First-principles data

Au5Zn4Al (P4/mmm)
functional: PET-MAD-S 1.6 (machine-learned potential)
remark: doubtful: it relaxed to a cell whose proportions differ from the given one's by over 8%
bulk modulus B: 109 GPa